At the r2SCAN level, CaAgAu2Zn4 (R-3m, #166) shows a R at λ = 450 nm of 65 %, a R at λ = 550 nm of 78 %, a R at λ = 633 nm of 80 % and a R at λ = 650 nm of 80 %.